| formula | space group | system | method | result |
|---|---|---|---|---|
| triclinic NiCO5 | P1, No. 1 | - | rVV10 | GH 18.20 GPa; polycrystalline Young's modulus (Hill) 47.09 GPa; Poisson's ratio (Voigt–Reuss–Hill average) 0.294 |
| AgSnMnTe3 | - | film, in (001) orientation,, thickness t ≈ 9 Å (ordered-cell indices), Se substitution at the outermost Te sites | WC | magnetic moment 0.7 Bohr magnetons per atom |